Relaxed structures from a DFT study of a Ga vacancy near the interface of pseudomorphic Al0.5Ga0.5N on GaN(0001)

They can include metastable forms and reference structures, such as a clean host or a free molecule. Learned potentials proposed many of the starting structures, and made any amorphous part.

A periodic cell (Al40Ga119N160, charge +2, net moment 1 μB), relaxed in r2SCAN:
319
Lattice="12.7344 0 0 0 11.0283 0 0 0 25.6158" pbc="T T T"
N 0.001 1.841 0.728
N 3.18 1.841 0.684
N 6.367 1.842 0.734
N 9.548 1.839 0.687
N 1.589 4.597 0.685
N 4.775 4.599 0.734
N 7.954 4.597 0.687
N 11.144 4.598 0.728
N 3.184 7.354 0.733
N 6.362 7.353 0.688
N 9.551 7.354 0.731
N 12.732 7.353 0.684
N 1.593 10.111 0.73
N 4.772 10.109 0.687
N 7.958 10.111 0.734
N 11.14 10.11 0.684
Ga 1.595 0.923 1.35
Ga 4.767 0.917 1.34
Ga 11.137 0.917 1.339
Ga 3.176 3.674 1.343
Ga 9.544 3.675 1.338
Ga 1.584 6.431 1.342
Ga 7.951 6.432 1.342
Ga 11.147 6.437 1.35
Ga 6.36 9.188 1.343
Ga 12.728 9.188 1.339
Ga 7.963 0.923 1.353
Ga 0.003 3.68 1.35
Ga 6.37 3.681 1.355
Ga 4.779 6.438 1.357
Ga 3.187 9.194 1.354
Ga 9.555 9.194 1.351
N 1.59 0.912 3.307
N 4.769 0.91 3.303
N 7.957 0.913 3.311
N 11.138 0.911 3.3
N 3.179 3.667 3.306
N 6.364 3.67 3.314
N 9.545 3.669 3.3
N 12.732 3.669 3.306
N 1.587 6.426 3.304
N 4.773 6.428 3.317
N 7.951 6.427 3.306
N 11.141 6.428 3.306
N 3.182 9.183 3.312
N 6.361 9.181 3.307
N 9.55 9.185 3.309
N 12.729 9.183 3.299
Ga 3.179 1.827 3.936
Ga 6.362 1.828 3.931
Ga 9.55 1.831 3.932
Ga 12.731 1.829 3.93
Ga 1.587 4.587 3.931
Ga 4.77 4.587 3.935
Ga 7.958 4.588 3.932
Ga 11.138 4.587 3.928
Ga 3.178 7.344 3.935
Ga 6.363 7.346 3.94
Ga 9.548 7.345 3.928
Ga 12.729 7.347 3.933
Ga 1.586 10.101 3.93
Ga 4.772 10.103 3.935
Ga 7.956 10.102 3.931
Ga 11.141 10.103 3.934
N 3.177 1.816 5.901
N 6.359 1.819 5.898
N 9.547 1.824 5.895
N 12.731 1.819 5.895
N 1.583 4.577 5.893
N 4.768 4.581 5.91
N 7.955 4.58 5.896
N 11.137 4.58 5.89
N 3.177 7.337 5.907
N 6.358 7.339 5.914
N 9.545 7.338 5.893
N 12.726 7.341 5.894
N 1.586 10.092 5.894
N 4.769 10.095 5.9
N 7.954 10.094 5.898
N 11.14 10.094 5.897
Ga 1.582 0.896 6.527
Ga 4.769 0.9 6.527
Ga 7.957 0.905 6.518
Ga 11.139 0.903 6.52
Ga 3.169 3.653 6.51
Ga 6.367 3.655 6.51
Ga 9.55 3.661 6.517
Ga 12.724 3.656 6.518
Ga 1.576 6.414 6.51
Ga 4.765 6.418 6.524
Ga 7.96 6.417 6.512
Ga 11.136 6.416 6.517
Ga 3.175 9.18 6.517
Ga 6.361 9.185 6.52
Ga 9.549 9.175 6.518
Ga 12.731 9.176 6.526
N 1.583 0.88 8.5
N 4.767 0.885 8.5
N 7.956 0.901 8.486
N 11.137 0.897 8.483
N 3.166 3.639 8.479
N 6.368 3.644 8.485
N 12.723 3.646 8.481
N 9.544 3.658 8.482
N 1.569 6.403 8.473
N 4.761 6.41 8.538
N 7.956 6.411 8.484
N 11.132 6.409 8.48
N 0.001 9.171 8.493
N 3.175 9.171 8.491
N 6.357 9.183 8.498
N 9.547 9.17 8.486
Ga 3.169 1.801 9.111
Ga 6.362 1.802 9.107
Ga 9.552 1.821 9.105
Ga 12.726 1.81 9.116
Ga 4.762 4.527 9.053
Ga 1.573 4.567 9.105
Ga 7.96 4.572 9.102
Ga 11.137 4.572 9.11
Ga 3.124 7.343 9.075
Ga 9.552 7.333 9.108
Ga 12.717 7.331 9.113
Ga 6.388 7.351 9.063
Ga 1.588 10.076 9.143
Ga 4.756 10.081 9.134
Ga 7.964 10.095 9.106
Ga 11.142 10.091 9.11
N 0 1.792 11.08
N 3.175 1.797 11.076
N 6.351 1.805 11.081
N 9.551 1.822 11.068
N 4.759 4.538 11.079
N 1.581 4.555 11.052
N 7.949 4.577 11.072
N 11.136 4.568 11.074
N 3.136 7.305 11.087
N 6.359 7.341 11.094
N 9.531 7.331 11.075
N 12.719 7.33 11.057
N 1.622 10.039 11.138
N 4.745 10.059 11.126
N 7.954 10.091 11.075
N 11.144 10.087 11.071
Ga 4.747 6.398 11.282
Ga 1.585 0.866 11.711
Ga 4.758 0.888 11.712
Ga 7.966 0.907 11.685
Ga 11.136 0.892 11.711
Ga 3.138 3.63 11.682
Ga 6.374 3.642 11.675
Ga 12.727 3.639 11.702
Ga 9.55 3.656 11.707
Ga 7.959 6.406 11.698
Ga 11.138 6.41 11.695
Ga 12.722 9.149 11.717
Ga 6.369 9.195 11.705
Ga 9.555 9.171 11.692
Ga 1.536 6.375 11.784
Ga 3.19 9.087 11.789
N 7.996 0.956 13.645
N 6.381 3.698 13.641
N 1.389 6.302 13.643
N 11.117 6.434 13.647
N 1.626 0.841 13.669
N 4.734 0.879 13.688
N 11.095 0.878 13.679
N 0.009 3.618 13.654
N 3.113 3.598 13.657
N 9.496 3.663 13.676
N 7.875 6.419 13.672
N 12.687 9.144 13.683
N 6.367 9.222 13.678
N 9.577 9.201 13.653
N 3.284 9.016 13.902
Al 1.542 4.598 14.234
Al 12.725 7.307 14.229
Al 3.144 1.764 14.272
Ga 6.382 1.8 14.28
Ga 12.725 1.791 14.278
Al 9.562 1.851 14.262
Al 7.954 4.601 14.271
Ga 11.147 4.582 14.26
Ga 9.57 7.356 14.28
Ga 1.554 10.023 14.336
Al 4.832 10.126 14.324
Al 11.143 10.098 14.265
Ga 8.017 10.16 14.284
Ga 4.726 4.245 14.358
Al 6.591 7.545 14.367
N 3.673 7.755 14.547
N 3.335 7.579 15.944
N 1.563 4.59 16.136
N 12.685 7.362 16.135
N 3.151 1.842 16.159
N 9.521 1.837 16.154
N 0.026 1.868 16.233
N 6.404 1.896 16.227
N 7.929 4.6 16.154
N 11.172 4.628 16.22
N 4.798 4.655 16.193
N 6.369 7.373 16.164
N 9.578 7.388 16.231
N 11.107 10.104 16.157
N 4.783 10.162 16.19
N 7.999 10.155 16.234
N 1.604 10.161 16.262
Ga 1.565 6.46 16.672
Al 4.804 6.492 16.734
Ga 11.134 0.927 16.814
Al 1.581 0.953 16.819
Ga 4.779 0.974 16.836
Al 7.976 0.953 16.815
Ga 3.136 3.688 16.823
Al 6.4 3.708 16.818
Ga 9.555 3.684 16.809
Al 12.73 3.694 16.793
Ga 7.986 6.432 16.837
Al 11.149 6.446 16.796
Al 9.563 9.213 16.814
Ga 12.712 9.199 16.819
Al 3.2 9.317 16.801
Ga 6.378 9.249 16.854
N 4.799 6.491 18.618
N 1.632 0.966 18.7
N 7.992 0.964 18.697
N 0.039 3.721 18.68
N 6.399 3.727 18.689
N 1.591 6.456 18.659
N 11.181 6.472 18.682
N 3.228 9.234 18.67
N 9.587 9.23 18.697
N 4.747 0.932 18.774
N 11.111 0.921 18.765
N 3.159 3.683 18.753
N 9.518 3.678 18.759
N 7.928 6.434 18.768
N 6.343 9.197 18.777
N 12.702 9.194 18.763
Ga 0.008 1.868 19.344
Al 9.55 1.857 19.345
Al 1.59 4.629 19.307
Ga 4.781 4.636 19.33
Al 7.96 4.611 19.348
Ga 11.153 4.619 19.338
Al 0.008 7.369 19.309
Ga 3.192 7.385 19.323
Al 6.36 7.37 19.332
Ga 9.569 7.378 19.349
Ga 1.597 10.137 19.34
Al 4.774 10.134 19.347
Al 11.14 10.128 19.346
Al 3.179 1.86 19.351
Ga 6.379 1.869 19.356
Ga 7.979 10.14 19.358
N 3.149 1.84 21.23
N 9.516 1.833 21.229
N 1.558 4.603 21.197
N 7.924 4.59 21.228
N 6.327 7.345 21.214
N 12.71 7.341 21.2
N 4.739 10.107 21.226
N 11.109 10.104 21.229
N 0.033 1.875 21.294
N 6.4 1.876 21.302
N 4.808 4.639 21.279
N 11.175 4.628 21.29
N 3.218 7.388 21.272
N 9.585 7.386 21.297
N 1.627 10.143 21.289
N 7.992 10.144 21.304
Al 1.597 0.938 21.872
Ga 4.766 0.933 21.878
Al 7.966 0.939 21.881
Ga 11.136 0.93 21.875
Al 0.009 3.699 21.864
Ga 3.172 3.695 21.865
Al 6.371 3.699 21.875
Ga 9.545 3.686 21.875
Ga 1.586 6.445 21.867
Ga 7.95 6.444 21.872
Al 4.779 6.454 21.872
Al 11.154 6.45 21.865
Al 3.189 9.209 21.871
Ga 6.357 9.199 21.874
Al 9.559 9.208 21.878
Ga 12.729 9.195 21.865
N 1.628 0.948 23.761
N 4.741 0.908 23.828
N 11.109 0.909 23.826
N 7.994 0.95 23.768
N 0.04 3.709 23.756
N 3.149 3.669 23.819
N 6.4 3.709 23.764
N 9.517 3.667 23.827
N 1.56 6.424 23.819
N 7.923 6.424 23.824
N 4.809 6.465 23.76
N 11.181 6.465 23.757
N 3.22 9.218 23.76
N 6.332 9.178 23.825
N 9.586 9.22 23.766
N 12.702 9.177 23.819
Al 3.179 1.847 24.403
Al 9.549 1.845 24.407
Ga 0.006 1.852 24.394
Ga 6.372 1.852 24.4
Al 1.589 4.603 24.404
Ga 4.778 4.609 24.399
Al 7.955 4.603 24.406
Ga 11.15 4.608 24.393
Ga 3.188 7.364 24.4
Al 6.363 7.359 24.407
Ga 9.557 7.363 24.396
Al 12.733 7.359 24.403
Ga 1.597 10.12 24.395
Al 4.772 10.115 24.406
Ga 7.964 10.12 24.4
Al 11.141 10.115 24.403

A periodic cell (Al40Ga119N160, charge +3), relaxed in r2SCAN:
319
Lattice="12.7344 0 0 0 11.0283 0 0 0 25.6158" pbc="T T T"
N 0 1.84 0.728
N 3.179 1.839 0.682
N 6.366 1.84 0.728
N 9.547 1.838 0.684
N 1.588 4.595 0.682
N 4.774 4.597 0.727
N 7.954 4.595 0.683
N 11.142 4.597 0.727
N 3.183 7.354 0.727
N 6.363 7.352 0.682
N 9.55 7.354 0.727
N 12.73 7.352 0.682
N 1.591 10.111 0.727
N 4.771 10.109 0.682
N 7.958 10.111 0.728
N 11.139 10.109 0.683
Ga 1.597 0.923 1.344
Ga 4.769 0.917 1.332
Ga 7.964 0.923 1.345
Ga 11.137 0.917 1.332
Ga 0.005 3.68 1.344
Ga 3.177 3.674 1.332
Ga 6.372 3.68 1.345
Ga 9.545 3.674 1.332
Ga 1.586 6.431 1.331
Ga 4.78 6.437 1.344
Ga 7.953 6.431 1.332
Ga 11.148 6.437 1.344
Ga 3.189 9.194 1.344
Ga 6.361 9.188 1.332
Ga 9.556 9.194 1.344
Ga 12.729 9.188 1.333
N 1.591 0.919 3.301
N 4.77 0.917 3.294
N 7.957 0.92 3.302
N 11.138 0.918 3.295
N -0.001 3.676 3.302
N 3.179 3.674 3.295
N 6.366 3.676 3.302
N 9.546 3.675 3.294
N 1.587 6.431 3.294
N 4.774 6.433 3.301
N 7.954 6.431 3.294
N 11.141 6.434 3.301
N 3.183 9.19 3.301
N 6.362 9.188 3.294
N 9.549 9.191 3.301
N 12.73 9.188 3.295
Ga 3.178 1.838 3.935
Ga 6.359 1.837 3.932
Ga 9.545 1.839 3.935
Ga 12.727 1.837 3.931
Ga 1.586 4.596 3.934
Ga 4.768 4.594 3.931
Ga 7.953 4.596 3.935
Ga 11.135 4.594 3.931
Ga 3.176 7.351 3.93
Ga 6.362 7.353 3.935
Ga 9.543 7.351 3.931
Ga 12.729 7.352 3.934
Ga 1.585 10.108 3.931
Ga 4.77 10.11 3.934
Ga 7.951 10.109 3.931
Ga 11.137 10.11 3.935
N 0.001 1.835 5.888
N 3.184 1.834 5.89
N 6.367 1.835 5.888
N 9.551 1.836 5.889
N 1.592 4.592 5.889
N 4.775 4.592 5.888
N 7.959 4.593 5.89
N 11.143 4.592 5.887
N 0.001 7.349 5.889
N 3.184 7.349 5.886
N 6.367 7.35 5.889
N 9.55 7.349 5.887
N 1.593 10.106 5.887
N 4.776 10.106 5.889
N 7.959 10.107 5.887
N 11.143 10.107 5.888
Ga 1.594 0.915 6.527
Ga 4.777 0.915 6.527
Ga 7.961 0.916 6.528
Ga 11.145 0.917 6.528
Ga 0.002 3.673 6.526
Ga 3.186 3.672 6.525
Ga 6.369 3.673 6.528
Ga 9.553 3.674 6.528
Ga 1.595 6.43 6.525
Ga 4.777 6.43 6.526
Ga 7.961 6.43 6.527
Ga 11.144 6.43 6.526
Ga 0.002 9.188 6.524
Ga 3.186 9.185 6.525
Ga 6.37 9.188 6.525
Ga 9.552 9.187 6.527
N 1.592 0.913 8.482
N 4.775 0.913 8.48
N 7.958 0.916 8.481
N 11.142 0.917 8.478
N -0.001 3.671 8.48
N 3.184 3.669 8.476
N 6.366 3.672 8.482
N 9.55 3.674 8.48
N 1.593 6.429 8.477
N 4.774 6.429 8.481
N 7.959 6.43 8.479
N 11.142 6.429 8.48
N 0 9.188 8.475
N 3.184 9.183 8.482
N 6.368 9.188 8.476
N 9.551 9.187 8.48
Ga 3.183 1.833 9.121
Ga 6.364 1.834 9.122
Ga 9.55 1.837 9.12
Ga 12.732 1.833 9.122
Ga 1.591 4.59 9.115
Ga 4.77 4.59 9.118
Ga 7.957 4.593 9.121
Ga 11.139 4.591 9.123
Ga 3.18 7.345 9.121
Ga 9.548 7.35 9.121
Ga -0.001 7.351 9.114
Ga 6.366 7.352 9.116
Ga 1.589 10.102 9.119
Ga 4.775 10.104 9.117
Ga 7.957 10.106 9.121
Ga 11.141 10.107 9.118
N -0.001 1.83 11.075
N 3.186 1.83 11.072
N 6.364 1.833 11.076
N 9.554 1.839 11.069
N 1.597 4.587 11.061
N 4.768 4.586 11.069
N 7.959 4.595 11.071
N 11.142 4.591 11.076
N 3.181 7.342 11.085
N 0.001 7.356 11.059
N 6.372 7.355 11.063
N 9.55 7.35 11.073
N 1.589 10.098 11.072
N 4.781 10.102 11.067
N 7.96 10.108 11.074
N 11.145 10.109 11.068
Ga 1.595 0.909 11.711
Ga 4.774 0.909 11.723
Ga 7.964 0.92 11.71
Ga 11.141 0.916 11.72
Ga 0.004 3.673 11.71
Ga 3.18 3.667 11.719
Ga 6.366 3.676 11.71
Ga 9.55 3.674 11.721
Ga 1.588 6.425 11.74
Ga 4.779 6.43 11.725
Ga 7.958 6.431 11.719
Ga 11.149 6.431 11.706
Ga 3.187 9.176 11.729
Ga 6.371 9.187 11.721
Ga 9.555 9.19 11.709
Ga 12.731 9.185 11.72
N 1.352 6.299 13.62
N 5 6.344 13.609
N 3.218 9.406 13.615
N 1.613 0.941 13.658
N 4.757 0.913 13.682
N 7.996 0.941 13.657
N 11.104 0.899 13.68
N 3.148 3.647 13.681
N 0.013 3.668 13.657
N 6.402 3.685 13.656
N 9.516 3.659 13.682
N 7.949 6.418 13.678
N 11.158 6.447 13.654
N 6.351 9.18 13.684
N 9.584 9.213 13.658
N 12.693 9.178 13.682
Al 3.183 1.827 14.272
Ga 6.378 1.834 14.292
Al 9.551 1.842 14.273
Ga 12.721 1.825 14.291
Al 1.585 4.571 14.278
Ga 4.756 4.584 14.294
Al 7.959 4.599 14.273
Ga 11.14 4.594 14.283
Al 6.39 7.377 14.289
Ga 9.551 7.37 14.293
Al 12.721 7.372 14.284
Ga 1.577 10.096 14.295
Al 4.805 10.114 14.288
Ga 7.969 10.118 14.286
Al 11.137 10.115 14.273
N 3.15 1.817 16.164
N 9.518 1.822 16.164
N 0.024 1.855 16.241
N 6.402 1.856 16.24
N 1.557 4.567 16.169
N 4.807 4.601 16.241
N 7.926 4.58 16.163
N 11.17 4.615 16.236
N 6.349 7.341 16.172
N 12.693 7.341 16.171
N 9.582 7.375 16.241
N 1.612 10.136 16.242
N 4.754 10.1 16.172
N 7.992 10.13 16.24
N 11.108 10.094 16.165
N 3.216 7.373 16.435
Al 1.591 0.929 16.809
Ga 4.77 0.923 16.816
Al 7.967 0.924 16.811
Ga 11.13 0.916 16.816
Ga 3.175 3.668 16.813
Al 6.377 3.676 16.808
Ga 9.542 3.673 16.812
Al 12.731 3.677 16.808
Ga 1.577 6.426 16.775
Al 4.803 6.424 16.783
Ga 7.96 6.428 16.816
Al 11.143 6.436 16.81
Al 3.188 9.22 16.787
Ga 6.366 9.191 16.82
Al 9.556 9.197 16.812
Ga 12.722 9.192 16.817
N 1.623 0.943 18.702
N 7.993 0.942 18.703
N 0.029 3.696 18.7
N 6.402 3.698 18.701
N 4.812 6.451 18.702
N 11.173 6.454 18.701
N 3.215 9.22 18.705
N 9.584 9.213 18.703
N 4.744 0.905 18.771
N 11.107 0.903 18.772
N 3.15 3.656 18.77
N 9.517 3.66 18.769
N 1.554 6.414 18.768
N 7.929 6.416 18.771
N 6.337 9.176 18.773
N 12.698 9.176 18.773
Ga 0.002 1.844 19.339
Al 3.177 1.835 19.339
Ga 6.376 1.844 19.34
Al 9.544 1.839 19.34
Al 1.583 4.587 19.331
Ga 4.781 4.592 19.335
Al 7.954 4.594 19.339
Ga 11.146 4.6 19.339
Ga 3.188 7.358 19.324
Al 6.37 7.355 19.334
Ga 9.557 7.36 19.341
Al 12.722 7.353 19.332
Ga 1.59 10.12 19.338
Al 4.777 10.114 19.335
Ga 7.968 10.118 19.342
Al 11.133 10.111 19.341
N 3.145 1.82 21.232
N 9.513 1.82 21.233
N 1.554 4.579 21.228
N 7.921 4.576 21.232
N 6.328 7.333 21.23
N 12.698 7.333 21.229
N 4.737 10.091 21.23
N 11.105 10.091 21.234
N 0.028 1.858 21.302
N 6.395 1.858 21.302
N 4.803 4.615 21.299
N 11.17 4.615 21.301
N 3.211 7.372 21.294
N 9.579 7.372 21.303
N 1.62 10.129 21.301
N 7.987 10.129 21.304
Al 1.592 0.925 21.865
Ga 4.764 0.918 21.863
Al 7.96 0.924 21.867
Ga 11.13 0.917 21.865
Al -0.001 3.681 21.863
Ga 3.171 3.674 21.861
Al 6.37 3.68 21.864
Ga 9.539 3.673 21.865
Ga 1.582 6.431 21.861
Al 4.775 6.438 21.861
Ga 7.949 6.429 21.863
Al 11.143 6.436 21.864
Al 3.185 9.192 21.861
Ga 6.356 9.187 21.862
Al 9.552 9.194 21.867
Ga 12.722 9.187 21.862
N 1.622 0.94 23.765
N 4.736 0.901 23.827
N 7.989 0.942 23.766
N 11.104 0.902 23.829
N 0.032 3.699 23.764
N 3.145 3.659 23.825
N 6.396 3.699 23.764
N 9.512 3.659 23.829
N 1.554 6.415 23.826
N 7.92 6.416 23.827
N 4.806 6.455 23.762
N 11.174 6.456 23.764
N 3.214 9.212 23.762
N 6.328 9.172 23.826
N 9.581 9.213 23.766
N 12.697 9.172 23.827
Ga -0.001 1.842 24.383
Al 3.176 1.838 24.391
Ga 6.366 1.842 24.383
Al 9.543 1.839 24.393
Al 1.584 4.596 24.392
Ga 4.774 4.6 24.383
Al 7.951 4.596 24.392
Ga 11.142 4.599 24.383
Ga 3.183 7.356 24.382
Al 6.359 7.352 24.391
Ga 9.55 7.356 24.383
Al 12.728 7.352 24.392
Ga 1.592 10.113 24.383
Al 4.767 10.109 24.391
Ga 7.958 10.114 24.383
Al 11.135 10.11 24.392

A periodic cell (Al40Ga119N160, charge +4, net moment 1 μB), relaxed in r2SCAN:
319
Lattice="12.7344 0 0 0 11.0283 0 0 0 25.6158" pbc="T T T"
N -0.001 1.838 0.731
N 3.179 1.838 0.687
N 6.365 1.84 0.733
N 9.546 1.836 0.689
N 1.588 4.594 0.688
N 4.773 4.597 0.735
N 7.952 4.594 0.688
N 11.141 4.595 0.732
N 3.183 7.352 0.734
N 6.36 7.35 0.688
N 9.548 7.352 0.732
N 12.731 7.35 0.687
N 1.592 10.109 0.731
N 4.77 10.107 0.688
N 7.955 10.109 0.733
N 11.138 10.107 0.687
Ga 4.769 0.914 1.341
Ga 11.137 0.914 1.341
Ga 3.178 3.672 1.344
Ga 9.544 3.672 1.34
Ga 1.586 6.429 1.344
Ga 7.951 6.429 1.343
Ga 6.36 9.185 1.344
Ga 12.729 9.186 1.341
Ga 1.597 0.921 1.352
Ga 7.963 0.921 1.353
Ga 0.005 3.677 1.352
Ga 6.371 3.678 1.356
Ga 4.78 6.436 1.359
Ga 11.147 6.435 1.352
Ga 3.189 9.192 1.356
Ga 9.556 9.192 1.353
N 1.591 0.913 3.307
N 4.769 0.91 3.301
N 7.957 0.913 3.308
N 11.138 0.911 3.3
N 3.179 3.667 3.305
N 6.364 3.67 3.312
N 9.545 3.668 3.299
N 12.733 3.669 3.306
N 1.587 6.426 3.304
N 4.774 6.428 3.316
N 7.951 6.427 3.304
N 11.141 6.428 3.305
N 3.182 9.183 3.312
N 6.361 9.181 3.306
N 9.55 9.185 3.308
N 12.729 9.183 3.299
Ga 3.177 1.828 3.941
Ga 6.359 1.828 3.935
Ga 9.546 1.832 3.938
Ga 12.728 1.829 3.936
Ga 1.584 4.587 3.937
Ga 4.767 4.588 3.94
Ga 7.955 4.588 3.937
Ga 11.135 4.588 3.933
Ga 3.176 7.345 3.941
Ga 6.361 7.346 3.946
Ga 9.544 7.346 3.933
Ga 12.727 7.348 3.938
Ga 1.583 10.102 3.936
Ga 4.77 10.103 3.94
Ga 7.953 10.102 3.936
Ga 11.138 10.103 3.94
N 0 1.821 5.894
N 3.18 1.818 5.9
N 6.363 1.821 5.896
N 9.551 1.825 5.893
N 1.587 4.579 5.892
N 4.772 4.583 5.908
N 7.959 4.582 5.895
N 11.141 4.582 5.889
N 3.181 7.338 5.907
N 6.362 7.34 5.913
N 9.549 7.34 5.891
N 12.73 7.342 5.893
N 1.589 10.095 5.894
N 4.773 10.097 5.9
N 7.957 10.096 5.896
N 11.144 10.095 5.896
Ga 1.587 0.899 6.531
Ga 4.774 0.903 6.529
Ga 7.962 0.906 6.521
Ga 11.144 0.904 6.524
Ga 3.174 3.656 6.514
Ga 6.372 3.657 6.514
Ga 9.555 3.662 6.521
Ga 12.73 3.658 6.522
Ga 1.581 6.415 6.514
Ga 4.771 6.42 6.528
Ga 7.966 6.418 6.516
Ga 11.142 6.418 6.521
Ga 0.002 9.178 6.53
Ga 3.18 9.182 6.521
Ga 6.367 9.186 6.523
Ga 9.554 9.177 6.522
N 1.588 0.886 8.498
N 4.773 0.892 8.497
N 7.963 0.904 8.484
N 11.143 0.9 8.482
N 3.171 3.644 8.478
N 6.374 3.649 8.483
N 9.552 3.66 8.48
N 12.729 3.651 8.481
N 1.576 6.407 8.473
N 4.769 6.413 8.536
N 7.965 6.415 8.484
N 11.14 6.412 8.48
N 0.008 9.173 8.492
N 3.182 9.176 8.491
N 6.365 9.186 8.495
N 9.554 9.173 8.484
Ga 3.175 1.806 9.108
Ga 6.369 1.807 9.105
Ga 9.559 1.824 9.104
Ga 12.731 1.815 9.115
Ga 4.768 4.531 9.053
Ga 1.578 4.572 9.107
Ga 7.968 4.574 9.1
Ga 11.143 4.575 9.11
Ga 3.132 7.345 9.071
Ga 9.561 7.337 9.107
Ga 12.725 7.333 9.114
Ga 6.397 7.354 9.062
Ga 1.592 10.082 9.138
Ga 4.766 10.088 9.126
Ga 7.972 10.099 9.105
Ga 11.149 10.094 9.11
N 0.006 1.8 11.079
N 3.181 1.805 11.073
N 6.361 1.812 11.076
N 9.559 1.826 11.066
N 4.766 4.544 11.08
N 1.588 4.563 11.055
N 7.959 4.579 11.068
N 11.143 4.572 11.074
N -0.001 7.333 11.06
N 3.149 7.312 11.082
N 6.373 7.344 11.094
N 9.547 7.335 11.072
N 1.627 10.049 11.134
N 4.761 10.071 11.118
N 7.965 10.095 11.073
N 11.155 10.09 11.072
Ga 4.759 6.404 11.279
Ga 1.59 0.877 11.701
Ga 4.767 0.901 11.699
Ga 7.974 0.912 11.678
Ga 11.143 0.896 11.707
Ga 3.144 3.637 11.678
Ga 6.384 3.649 11.667
Ga 12.733 3.645 11.698
Ga 9.559 3.658 11.704
Ga 7.976 6.408 11.686
Ga 11.151 6.413 11.691
Ga 3.202 9.103 11.746
Ga 6.381 9.198 11.694
Ga 9.565 9.175 11.686
Ga 12.732 9.152 11.713
Ga 1.553 6.382 11.78
N 8.003 0.961 13.64
N 6.393 3.706 13.635
N 11.149 6.435 13.648
N 9.588 9.203 13.65
N 1.628 0.86 13.664
N 4.741 0.898 13.678
N 11.102 0.879 13.678
N 0.017 3.63 13.655
N 3.115 3.606 13.66
N 9.508 3.663 13.675
N 1.436 6.321 13.651
N 7.92 6.415 13.661
N 12.705 9.144 13.688
N 6.375 9.223 13.675
N 3.288 9.04 13.862
Al 1.55 4.606 14.228
Al 0.017 7.306 14.226
Al 3.146 1.775 14.268
Ga 6.396 1.812 14.273
Ga 12.723 1.801 14.27
Al 9.569 1.852 14.259
Ga 4.736 4.238 14.343
Al 7.97 4.6 14.266
Ga 11.152 4.582 14.258
Ga 9.602 7.358 14.27
Ga 1.538 10.066 14.332
Al 11.15 10.099 14.263
Al 4.867 10.167 14.311
Ga 8.034 10.172 14.279
Al 6.683 7.561 14.359
N 3.656 7.827 14.496
N 3.522 7.73 15.769
N 1.541 4.554 16.143
N 6.381 7.372 16.143
N 12.668 7.355 16.145
N 0.014 1.849 16.228
N 3.146 1.841 16.158
N 9.519 1.832 16.152
N 6.406 1.899 16.22
N 4.789 4.646 16.182
N 7.928 4.599 16.151
N 11.166 4.624 16.225
N 9.567 7.391 16.224
N 11.107 10.093 16.157
N 4.793 10.182 16.175
N 8 10.156 16.229
N 1.59 10.165 16.257
Al 4.848 6.461 16.712
Ga 11.122 0.913 16.815
Al 1.573 0.959 16.823
Ga 4.784 0.993 16.837
Al 7.974 0.952 16.814
Al 12.693 3.645 16.801
Ga 3.139 3.677 16.833
Al 6.403 3.704 16.816
Ga 9.546 3.675 16.811
Ga 7.988 6.425 16.838
Al 11.099 6.44 16.804
Al 9.559 9.212 16.815
Ga 12.704 9.203 16.834
Ga 6.383 9.255 16.849
Al 3.197 9.387 16.793
Ga 1.29 6.277 16.856
N 4.783 6.492 18.589
N 3.22 9.225 18.649
N 1.625 0.959 18.701
N 7.984 0.961 18.695
N 0.028 3.709 18.686
N 6.389 3.725 18.685
N 1.554 6.431 18.727
N 11.168 6.467 18.687
N 9.579 9.225 18.698
N 4.741 0.928 18.771
N 11.103 0.913 18.765
N 3.148 3.677 18.759
N 9.509 3.673 18.76
N 7.916 6.43 18.765
N 6.335 9.193 18.768
N 12.695 9.187 18.771
Al 9.541 1.851 19.348
Ga 4.774 4.63 19.33
Ga 11.139 4.611 19.349
Ga 3.189 7.384 19.318
Al 6.351 7.369 19.326
Ga 1.588 10.132 19.346
Al 4.771 10.13 19.344
Al 3.174 1.85 19.356
Ga 6.374 1.865 19.358
Ga 12.73 1.853 19.354
Al 1.578 4.586 19.353
Al 7.951 4.606 19.35
Ga 9.551 7.377 19.357
Al 12.702 7.377 19.354
Ga 7.972 10.138 19.359
Al 11.127 10.125 19.353
N 3.143 1.834 21.233
N 9.508 1.828 21.231
N 1.549 4.589 21.224
N 7.916 4.586 21.228
N 6.314 7.34 21.207
N 12.694 7.339 21.226
N 4.73 10.1 21.221
N 11.101 10.098 21.234
N 0.025 1.867 21.301
N 6.391 1.872 21.302
N 4.799 4.636 21.276
N 11.167 4.623 21.297
N 3.207 7.381 21.263
N 9.573 7.38 21.301
N 1.621 10.136 21.291
N 7.982 10.139 21.303
Al 1.591 0.933 21.876
Ga 4.76 0.926 21.878
Al 7.958 0.935 21.88
Ga 11.126 0.924 21.879
Ga 3.171 3.686 21.875
Al 6.364 3.695 21.874
Ga 9.534 3.68 21.878
Al 12.73 3.688 21.877
Ga 1.577 6.439 21.874
Al 4.77 6.45 21.871
Ga 7.937 6.438 21.872
Al 11.138 6.443 21.878
Al 3.182 9.203 21.871
Ga 6.349 9.194 21.871
Al 9.549 9.203 21.881
Ga 12.719 9.197 21.876
N 1.623 0.944 23.765
N 4.735 0.903 23.829
N 7.987 0.946 23.769
N 11.102 0.905 23.831
N 0.031 3.703 23.766
N 3.145 3.665 23.825
N 6.392 3.706 23.764
N 9.509 3.663 23.83
N 1.554 6.42 23.824
N 7.915 6.42 23.825
N 4.802 6.462 23.759
N 11.172 6.46 23.767
N 3.214 9.213 23.76
N 6.325 9.174 23.823
N 9.579 9.216 23.769
N 12.696 9.175 23.827
Ga -0.001 1.845 24.395
Al 3.175 1.842 24.402
Ga 6.365 1.848 24.396
Al 9.542 1.842 24.405
Al 1.584 4.599 24.404
Ga 4.773 4.606 24.398
Al 7.948 4.6 24.402
Ga 11.141 4.603 24.396
Ga 3.182 7.361 24.399
Al 6.356 7.356 24.403
Ga 9.547 7.36 24.395
Al 12.726 7.356 24.403
Ga 1.592 10.116 24.395
Al 4.766 10.111 24.402
Ga 7.956 10.117 24.395
Al 11.134 10.113 24.404
